DFT results

LAK ΔSCF on r²SCAN geometries run on a-InGaZnO4 (low density, 5.53 g/cc), In atom (with a share of the trapped electrons; neighbours O at 2.18, 2.19, 2.20 and 2.22 Å; nearest metal In at 2.85 Å; 2.13 Å from the defect) at an O vacancy holding one H (charge -1; as H on metal; the missing O was bonded to 2 In and 1 Ga; nearest metals In at 1.9 Å, Ga at 1.9 Å, In at 2.1 Å, Zn at 3.9 Å and Zn at 3.9 Å) (remark: not checked against measurements; a learned potential made the glass; metals trap two of the electrons, and in HSE06 such forms are almost never as stable as charge +1; without the cell's charged background, about 0.2 eV higher per unit of positive charge) finished: In 3d binding energy relative to the average for indium in the defect-free film = -0.45 eV
PBEsol + Landauer transport run on interstitial F at the asymmetric 52.2° grain boundary (3 -4 0)/(2 -11 10) (Σ75) in fcc Cu, site ranked 57 of 62 from the most stable by a learned potential, 1.04 solute atoms per nm² (remark: the same calculation in r2SCAN missed its lab check on pure metals' clean boundaries; it moved off that site as it relaxed) finished: change in specific resistance relative to the clean grain boundary = 0.057 fΩ m², specific resistance (resistance × area) = 0.252 fΩ m², mean reflection coefficient for electrons = 22.7 %, area-normalized Landauer conductance = 0.9032 ×10¹⁵ S/m²